| Crystal | Space group | Theory | Result |
|---|---|---|---|
| monoclinic CuAlGe2S6 | C2/c | r²SCAN shifted to the HSE06 gap | refractive index at long wavelengths 2.46; electronic permittivity 6.04; refractive index at 589 nm 2.67; birefringence at long wavelengths 0.033; birefringence at 589 nm 0.044; onset of direct absorption at 1 per μm 2.62 eV |
| orthorhombic Ca2Mn2O5 | Ima2 | DFT-HSE06 | sizes of the largest moments within atomic spheres (Mn) 3.66 μB |
| trigonal AsP | P3m1 | r²SCAN+rVV10 | permittivity at 633 nm (ε1) 14; permittivity at 633 nm (ε2) 3.1 |
| HfTa2Se6 | C2/m | r²SCAN+rVV10 | plasma frequency 3.22 eV; rms Fermi velocity 4.21 ×10⁵ m/s; resistivity times mean free path 21.5 ×10⁻¹⁶ Ω m²; lowest plasma frequency 1.09 eV; highest plasma frequency 4.27 eV; resistivity times mean free path along best axis 13.3 ×10⁻¹⁶ Ω m² |
| trigonal AgAuNb2Se4 | P-3m1 | DFT-r2SCAN | reflectance (450 nm) 37 %; reflectance (550 nm) 30 %; reflectance (633 nm) 35 %; reflectance (650 nm) 36 % |
| tetragonal Sr8CrRh3O16 | I-42m | DFT-r2SCAN | site moments (Cr) -1.70 μB |
| tetragonal FeAgGa | P4/nmm | DFT-r2SCAN | nearest neighbours (Fe–Fe) 2.47 Å; nearest neighbours (Fe–Ga) 2.53 Å; nearest neighbours (Ag–Ga) 2.79 Å |
| Cu3Ag4 | I4/mmm | DFT-r2SCAN | mean Bader charge (Cu) 0.04 e; mean Bader charge (Ag) -0.03 e |